With GGA-PBEsol, we obtain for TiPdZn2 (#59) a calculated bandgap energy of 0.0 eV.